DFT results

| formula | symmetry | case | method | remark | result |
|---|---|---|---|---|---|
| intermetallic MoMn2Al | P4/mmm | - | PBEsol | - | DOS within ~0.2 eV of E_F 1.002 states/eV per atom; avg. Fermi velocity v_F 2.096 10⁵ m/s; spin polarization around the Fermi energy -52.58 %; polycrystalline shear modulus in the Voigt-Reuss-Hill approximation 109.0 GPa; Young's modulus (Voigt–Reuss–Hill average) 281.3 GPa; single-crystal elastic constant C11 393.2 GPa |
| intermetallic LaYNi4Sn2 | P-6m2 | (11-20) slab, 4.3 Å thick | vdW-DF | - | DOS within ~0.2 eV of E_F 0.602 states/eV per atom |
| lutetium cobalt germanide (LuCo2Ge2) | I4/mmm | (100) slab, 3.9 Å thick | LDA | - | DOS within ~0.2 eV of E_F 1.030 states/eV per atom |
| titanium zinc germanide (Ti2ZnGe3) | Amm2 | (010) slab, 5.5 Å thick | PBEsol | doubtful: the cells may differ in a second way, such as a distortion that only some of them made, so their differences needn't come from the stated change | DOS within ~0.2 eV of E_F 1.091 states/eV per atom |
| La2Ir2Cu | Immm | (100) surface, 6.4 Å film | BEEF-vdW | doubtful | DOS within ~0.2 eV of E_F 0.773 states/eV per atom |
| ScPdGa | Pnma | (001) surface, 11.2 Å film | LDA | - | DOS within ~0.2 eV of E_F 0.837 states/eV per atom |
| copper silicide (Cu8Si) | I4/mmm | (100) slab, 7.5 Å thick | r2SCAN | - | DOS within ~0.2 eV of E_F 0.339 states/eV per atom |
| intermetallic WMo9 | P4/mmm | (110) slab, 4.4 Å thick | r2SCAN+SOC | doubtful | DOS within ~0.2 eV of E_F 0.840 states/eV per atom |
| intermetallic Au5Zn2 | C2/c | (100) slab, 12.7 Å thick | HSE06 | - | DOS within ~0.2 eV of E_F 0.293 states/eV per atom |
| Sc2SiSe | R-3m | - | LDA | - | DOS within ~0.2 eV of E_F 0.260 states/eV per atom; avg. Fermi velocity v_F 4.823 10⁵ m/s |
| intermetallic RhAl3 | P6_3/mmc | (11-20) slab, 4.3 Å thick | MS0 | doubtful | DOS within ~0.2 eV of E_F 0.328 states/eV per atom |
| intermetallic Ir4CuAl5 | P4/mmm | (101) slab, 8.8 Å thick | PBEsol | - | DOS within ~0.2 eV of E_F 0.475 states/eV per atom |
| intermetallic ZnSnBi2 | I-42d | (110) slab, 6.9 Å thick | r2SCAN+SOC | - | DOS within ~0.2 eV of E_F 0.241 states/eV per atom |
| WPt2 | Cmcm | - | r2SCAN | - | DOS within ~0.2 eV of E_F 0.408 states/eV per atom |
| intermetallic Ag4Cu | P4/mmm | (110) slab, 8.1 Å thick | r2SCAN+D3(BJ) | doubtful | DOS within ~0.2 eV of E_F 0.250 states/eV per atom |
| titanium iridium oxide (TiIrO4) | - | (110) slab, ~9 Å thick ({100} of the parent tetragonal lattice), outermost O replaced by S | PBEsol | - | DOS within ~0.2 eV of E_F 0.522 states/eV per atom |
| lanthanum iron silicide (LaFe2Si) | R3m | (11-20) slab, 3.9 Å thick | HSE06 | - | DOS within ~0.2 eV of E_F 0.223 states/eV per atom; spin polarization around the Fermi energy -73.90 %; max. atomic spin moment m_s 2.897 μ_B |
| intermetallic Pt5Al | C2/m | (100) slab, 11.5 Å thick | r2SCAN | - | DOS within ~0.2 eV of E_F 0.764 states/eV per atom |
| titanium vanadium carbide (Ti2V2C3) | C2/m | - | PBEsol | - | DOS within ~0.2 eV of E_F 0.404 states/eV per atom; polycrystalline shear modulus in the Voigt-Reuss-Hill approximation 156.1 GPa; Young's modulus (Voigt–Reuss–Hill average) 377.9 GPa; isotropic Poisson ratio (VRH) 0.210; v_L (polycrystal) 9.001 km s⁻¹; polycrystalline shear wave velocity 5.451 km s⁻¹ |
| intermetallic MgNiIn | Pnma | (100) slab, 8.5 Å thick | PBEsol | - | DOS within ~0.2 eV of E_F 0.710 states/eV per atom |
| D03 Ta3W | - | (110) slab, 6.9 Å thick | optB88-vdW | - | DOS within ~0.2 eV of E_F 1.097 states/eV per atom |
| CaY2Au3 | P4/mmm | (101) surface, 10.1 Å film | optB88-vdW | - | DOS within ~0.2 eV of E_F 0.781 states/eV per atom |
| palladium platinum antimonide (PdPtSb2) | P-3m1 | (10-10) slab, 3.6 Å thick | rev-vdW-DF2 | - | DOS within ~0.2 eV of E_F 0.937 states/eV per atom |
| intermetallic Hf4CuGa | P4/mcc | (101) slab, 4.0 Å thick | PBEsol | - | DOS within ~0.2 eV of E_F 1.133 states/eV per atom |
| zirconium tantalum nitride (Zr4TaN4) | I4/m | - | HISS | - | DOS within ~0.2 eV of E_F 0.208 states/eV per atom |
| La2AgGa2 | P4/mbm | - | HSE06 | - | DOS within ~0.2 eV of E_F 0.661 states/eV per atom |
| intermetallic Ti4Fe5Ga | P4/mmm | (110) slab, 8.2 Å thick | PBEsol | - | DOS within ~0.2 eV of E_F 0.966 states/eV per atom; spin polarization around the Fermi energy -47.34 %; max. atomic spin moment m_s 1.548 μ_B |
| intermetallic Pt2Ga2Al | P-3m1 | (0001) slab, 10.3 Å thick | HSE06 | - | DOS within ~0.2 eV of E_F 0.149 states/eV per atom |
| indium telluride (In3Te) | P4/mmm | - | WC | doubtful | DOS within ~0.2 eV of E_F 0.279 states/eV per atom |
| intermetallic Ta3Mo | Pmma | (100) slab, 9.2 Å thick | r2SCAN | - | DOS within ~0.2 eV of E_F 1.003 states/eV per atom |
| FeCo2B | - | (010) film, about 10 Å thick, with Pd for the outermost Co | LDA | - | DOS within ~0.2 eV of E_F 0.964 states/eV per atom; spin polarization around the Fermi energy -50.09 %; max. atomic spin moment m_s 2.207 μ_B |
| intermetallic SrPt2GaAl | I-4m2 | - | TM | - | DOS within ~0.2 eV of E_F 0.463 states/eV per atom |